DFT results

monoclinic Au6Pd2Hf (C2/m) / HSE06 / average DOS within approximately ±0.2 eV of the Fermi level 0.270 states/eV per atom
hexagonal RuNbGe (P-6m2), (11-20)-oriented surface, thickness t = 8.5 Å / HSE12 / average DOS within approximately ±0.2 eV of the Fermi level 0.548 states/eV per atom
tetragonal InRu2Y3 (P4/mmm), (110)-oriented surface, thickness t = 9.7 Å / PBEsol / average DOS within approximately ±0.2 eV of the Fermi level 0.799 states/eV per atom
tetragonal RhLaSiN (P4/nmm) / LDA / average DOS within approximately ±0.2 eV of the Fermi level 0.373 states/eV per atom
tetragonal Cu2HfSc3 (P4/mmm), (110)-oriented surface, thickness t = 4.5 Å / vdW-DF / average DOS within approximately ±0.2 eV of the Fermi level 1.152 states/eV per atom
orthorhombic Cr2Te2BrI (Pmm2) / r2SCAN+rVV10 / average DOS within approximately ±0.2 eV of the Fermi level 0.198 states/eV per atom / electron spin polarization in an energy window around E_F 66.34 % / maximum site-projected spin moment 3.333 μB
orthorhombic Mo4WNb (Cmm2), (010)-oriented surface, thickness t = 8.9 Å / HSE12s+SOC / average DOS within approximately ±0.2 eV of the Fermi level 0.656 states/eV per atom
LaC8 (P6/mmm), (10-11) surface, 12.7 Å film / HISS+SOC / average DOS within approximately ±0.2 eV of the Fermi level 0.138 states/eV per atom